We ran r2SCAN on trigonal Sc3C2 (space group P-3m1) and found that its calculated band-gap energy is 0.0 eV.
We ran PBEsol+DMFT on orthorhombic SrPdS2O (space group Cmcm) and found that its largest persistent d-electron local moment in the paramagnet is 0.161 Bohr magnetons, its largest instantaneous d-shell moment m_inst is 0.958 Bohr magnetons and its mass enhancement factor is 1.139.
When TaNb2MoCo8 (space group P3m1) is calculated with MACE-MPA-0 (machine-learned potential), the lowest optical phonon frequency at Γ (imaginary shown as negative) is 75.55 cm⁻¹.
When CS2 (space group Pbcn) (at 2 GPa) is calculated with HSE06+D3, the length of lattice vector a is 5.611 Å, the lattice constant b is 7.287 Å, the cell length c is 6.802 Å, the ρ_calc is 1.818 g/cm³, the avg. NN distance rNN is 1.539 Å and the shortest C–neighbor distance in the first coordination shell is 1.539 Å. Experiment gives CS2 (phase not stated) at ambient pressure a density of 1.5539 g/cm³ (157.5 K).